PbFeRuZr (F-43m, no. 216) (lattice parameters set to ZrRuFeSn values) was studied in HLE17, where its density of states within about 0.2 eV of the Fermi energy equals 1.027 states/eV per atom, its mean Fermi velocity ⟨vF⟩ equals 2.518 10⁵ m/s, its spin polarisation of the electronic states near the Fermi level equals -33.13 % and its largest local magnetic moment (spin contribution) equals 1.950 μ_B.
CdZnBa2 (P4/mmm, no. 123) was studied in DFT (PBEsol), where its density of states within about 0.2 eV of the Fermi energy equals 0.723 states/eV per atom, its mean Fermi velocity ⟨vF⟩ equals 5.654 10⁵ m/s, its Hill shear modulus equals 16.70 GPa, its modulus of elasticity (Hill average) equals 40.74 GPa, its elastic stiffness coefficient c11 equals 48.84 GPa and its elastic stiffness coefficient c12 equals 7.70 GPa.
Ag3ZrY2 (P-3m1, no. 164) (lattice parameters set to Y2ZrRh3 values) was studied in r2SCAN meta-GGA, where its density of states within about 0.2 eV of the Fermi energy equals 0.957 states/eV per atom, its polarization-averaged intraband plasma energy equals 4.473 eV, its Drude plasma frequency for light polarized in the basal plane equals 4.563 eV, its free-carrier plasma energy in the c direction equals 4.290 eV, its ρ0λ averaged over transport directions equals 10.40 10⁻¹⁶ Ω m² and its in-plane ρλ product equals 10.20 10⁻¹⁶ Ω m².
Y2IrNiB2N2 (P-4m2) was studied in HISS, where its density of states within about 0.2 eV of the Fermi energy equals 0.273 states/eV per atom.